First-principles data

Calculations on V_O defect in amorphous InGaZnO<sub>4</sub> generated with a cooling rate of 3 K/ps (mean over samples, Fermi level at the conduction band minimum, against ½O2) with HISS (remark: a learned potential made the glass; not checked against measurements) yield a formation plus migration energy for long-range diffusion, from the lowest-energy site, charge state +2 of 4.87 eV.

Calculations on H_i in a-In-Ga-Zn-O (In:Ga:Zn = 1:3:6) (154-atom sample no. 7, Fermi level at the conduction band minimum, against ½H2) with DD-PBE0 (remark: a learned potential made the glass; the activation energy is too high, to judge by measurements) yield a formation plus migration energy for long-range diffusion, from the lowest-energy site, charge state +1 of 1.11 eV.